Computed values

Formula & Symmetry & Theory & Result \\
\hline
Ba2PuO5(OH) & P1 & r2SCAN & electron density of states mass 14 m_e; effective density of conduction states at 300 K 1.3e+21 per cm³; distance to the next conduction band of its spin 0.01 eV; distance to the conduction bottom of the other spin 0.10 eV; hole mass 5.6 m_e; hole density of states mass 4.9 m_e \\
La2Ce2O5Se2 & I4/mmm & r2SCAN & electron density of states mass 39 m_e; effective density of conduction states at 300 K 6.1e+21 per cm³; distance to the next conduction band 0.00 eV; hole mass 0.83 m_e; hole density of states mass 2.5 m_e; effective density of valence states at 300 K 9.9e+19 per cm³ \\